We ran DFT (PBEsol) on As substituting for Te in Pd2MnTe4 in I41/amd (1 in 16) and found that its electronic DOS in a window of about ±0.4 eV centered on the Fermi energy is 0.640 states/eV per atom, its spin polarization near the Fermi level is -12.29 %, its total magnetic moment per cell is 9.851 μB and its maximum local spin moment is 3.026 μB. We ran OFR2 on Ir5Ca2B4 in Fmmm and found that its electronic DOS in a window of about ±0.4 eV centered on the Fermi energy is 0.333 states/eV per atom. When an atomically thin sheet of Sn2GeS3 is calculated with r2SCAN meta-GGA, the E_vac − E_VBM is 5.09 eV. When YMg5Ca2 (100) in I4/mmm (film 5.3 angstroms in thickness) is calculated with r2SCAN meta-GGA, the surface formation energy is 0.74 J/m². When Zn5Cd3Se4Te4 in R3m is calculated with DFT (PBEsol), the bulk modulus is 51 GPa. We ran r2SCAN meta-GGA on Ti2WO6 (10-10) in P-31m (film 17.2 angstroms in thickness) and found that its workfunction is 3.13 eV. We ran MACE-MPA-0 (machine-learned potential) on Co5FeMn in P2/m and found that its formation energy referenced to the R-3m phases of Mn2Co5 and Fe2Co5 is -6.412 meV/atom. When ZnAu3Y4 (110) in P4/mmm (film 5.0 angstroms in thickness) is calculated with HSE06 hybrid DFT, the electronic DOS in a window of about ±0.2 eV centered on the Fermi energy is 0.801 states/eV per atom. When the neutral V_Sc defect (site 1 of 2) in Pd12NbSc3 in P4/mmm (32-atom supercell, referenced to the pure elements) is calculated with r2SCAN meta-GGA, the energy of formation is 5.18 eV. We ran HSE06 hybrid DFT on ZnRh2Mo in P4/mmm and found that its calculated E_gap is 0.00 eV. When ZrTiMo2C4 in C2/m is calculated with v2-sregTM, the electronic DOS in a window of about ±0.2 eV centered on the Fermi energy is 0.329 states/eV per atom. We ran DFT (PBEsol) on CrTi2HfC4 in P-1 and found that its cell length a is 3.068 Å, its b-axis length is 5.266 Å and its lattice parameter c is 5.285 Å. We ran r2SCAN meta-GGA on Cu2PtRh in P4/mmm and found that its electronic DOS in a window of about ±0.4 eV centered on the Fermi energy is 1.319 states/eV per atom. We ran DFT (PBEsol) on W2VGeSi5 (100) in Fmm2 (film 9.0 angstroms in thickness) and found that its electronic DOS in a window of about ±0.2 eV centered on the Fermi energy is 0.713 states/eV per atom. We ran r2SCAN+D3(BJ) on the Cl_S defect (site 4 of 4) in MoW3S4Se2Te2 in P3m1 (sublattice concentration 1/16) and found that its substitution energy is 1.46 eV. We ran r2SCAN meta-GGA on Ba2Y2AgAuTe6 in Amm2 and found that its energy at which optical absorption first reaches 10 per micrometre is 2.526 eV, its reflectance R at λ = 589 nm is 30.58 %, its index of refraction at 589 nm is 3.457, its extinction coefficient κ (λ = 589 nm) is 0.234, its index of refraction at 193 nm is 1.622 and its extinction coefficient κ (λ = 193 nm) is 1.829.